According to DFT-r2SCAN, an O atom (bonded to 2 In and 2 Ga; 3.20 Å from the defect) at an O vacancy holding two H (charge +2; as one H on metal and a hydroxyl; the missing O was bonded to 2 In and 1 Zn; nearest metals In at 2.1 Å, In at 2.1 Å, Zn at 2.6 Å, Zn at 3.6 Å and Zn at 3.6 Å) in amorphous InGaZnO4 of low density (5.53 g/cm³) (remark: not checked against measurements; a learned potential made the glass; without the cell's charged background, about 0.2 eV higher per unit of positive charge; with the core hole its sign may differ) has an initial-state O 1s binding-energy shift (relative to its element's mean in the defect-free film) of 0.65 eV and an initial-state O 1s binding-energy shift (relative to the same atom without the defect) of 0.05 eV.